First-principles data

formula & system & method & minimum adsorbate–surface O–Rh distance [angstrom] \\
\hline
O adatom on Rh(211) precovered with 9.4 CO per nm² & 1.07 nm² cell & rev-vdW-DF2 & 1.94 \\